Simulation summary

With r²SCAN, we obtain for RaYbAgS3 in C2/m a site moments (Ag) of 0.07 μB and a site moments (Yb) of 0.64 μB.

With r²SCAN, we obtain for Sr4Sn2N in I41/amd a site moments (Sn) of 0.08 μB.

Calculations on Cu3O2(AsF6) in C2/m with r2SCAN+U+rVV10 yield a site moments (O) of 0.13 μB.

Calculations on TaMoCo4 in F-43m with r²SCAN yield a site moments (Mo) of 0.83 μB and a site moments (Co) of 1.79 μB.

With r²SCAN, we obtain for Sr2LuRhO6 in P21/c a site moments (Rh) of 0.92 μB.

With r²SCAN, we obtain for Sr3La in P63/mmc a site moments (Sr) of 0.11 μB and a site moments (La) of 0.50 μB.

With r²SCAN, we obtain for Ca3LaCo8P8 in P4/mmm a site moments (La) of 0.05 μB.

Calculations on Y2CuGe in P21/m with r²SCAN yield a site moments (Ge) of -0.03 μB.

Calculations on PaCoPN in P4/nmm with r²SCAN yield a site moments (Pa) of -0.03 μB and a site moments (Co) of 0.75 μB.

Calculations on KPbMnCl6 in C2/c with r2SCAN+U+rVV10 yield a site moments (Mn) of 3.77 μB.

With r2SCAN+rVV10, we obtain for La4MnCl5 in C2/m a site moments (Mn) of 2.40 μB.

Calculations on Ba2CaAlSi2 in Ibam with r²SCAN yield a site moments (Ba) of 0.08 μB and a site moments (Ca) of 0.04 μB.

With r²SCAN, we obtain for UPu2S5 in Pnma a site moments (U) of 1.82 μB and a site moments (Pu) of 4.82 μB.

Calculations on Ba3Ru2TaO9 in P63/mmc with r²SCAN yield a site moments (Ru) of 0.26 μB.

Calculations on RbNaPuS3 in P21/m with r2SCAN+rVV10 yield a site moments (Pu) of 3.98 μB.

Calculations on Pu3Cl3F5 in P-62m with r2SCAN+U yield a site moments (Pu) of 4.71 μB.